tantalum diantimonide (No. 12) / HSE06, intrinsic part, bands filled at 300 K / spin Hall conductivity (HSE06) -227 ħ/e S/cm / unconventional spin Hall conductivity (HSE06, spin polarisation along the spin flow) 412 ħ/e S/cm
Pt3HgZn2 (P4/mmm) / HSE06, intrinsic part, bands filled at 300 K / spin Hall conductivity (HSE06) 450 ħ/e S/cm / unconventional spin Hall conductivity (HSE06, spin polarisation along the spin flow) 40 ħ/e S/cm
HgKSb (No. 194) / HSE06, intrinsic part, bands filled at 300 K / spin Hall conductivity (HSE06) 268 ħ/e S/cm / unconventional spin Hall conductivity (HSE06, spin polarisation along the spin flow) 372 ħ/e S/cm
AuPbSb (No. 194) / HSE06, intrinsic part, bands filled at 300 K / spin Hall conductivity (HSE06) 24 ħ/e S/cm / unconventional spin Hall conductivity (HSE06, spin polarisation along the spin flow) 141 ħ/e S/cm